Computed values

Mn1 Rh2 Se4 (space group Fd-3m, cubic) (transition: Néel) was studied in r²SCAN+rVV10 fit to orders, where its Curie-Weiss temperature by the fit to orders equals -326 K and its magnon bandwidth by the fit to orders equals 34 meV. double perovskite LiLa2SbO6 was studied in HSE06, where its formation energy equals -2.70 eV/atom. Within r²SCAN+U, Fe3 Li3 Mo1 O8 (space group R-3m, rhombohedral) is found to have a volume of 10.1 Å³/atom. Within r²SCAN, Mn4 Na3 Sb4 (space group P4mm, tetragonal) is found to have a volume of 26.3 Å³/atom. Within r²SCAN+rVV10, I6 La1 Rb1 Sr1 (space group P312, trigonal) is found to have a density of 3.81 g/cm³, an energy above competing phases of 112 meV/atom and a cohesive energy of 3.47 eV/atom. Within r²SCAN, Mn3Ni3SbAs2 (space group P3m1) is found to have a net magnetic moment of 1.34 μB/atom. Within r²SCAN, Ba1 Cu5 Ge3 (space group Cmcm, orthorhombic) is found to have a formation energy of -0.20 eV/atom. B5SeS4 (space group R-3m) was studied in r²SCAN, where its theoretical least direct gap equals 3.18 eV.